{"formula": "Rh(EtCp)(CO)2/purge/CH3CH2I/purge/H2/purge sequence for thermal ALD of Rh on Rh(111)", "case": "doses: 10 Pa for 2 s then 100 Pa for 10 s then 100 Pa for 10 s, with 5 s purges", "xc": "a mean-field microkinetic model on RPBE//rev-vdW-DF2 (worse than guessing on published processes)", "remark": "this model missed its lab check; the model has no sink for the precursor's carbon, so any that stays limits growth; unlimited, CVD-like growth from an endless supply of gas, with solid C favoured", "net areal density of Rh atoms added per cycle at 300 °C [atoms/nm²]": 1600, "net areal density of Rh atoms added per cycle at 400 °C [atoms/nm²]": 1200}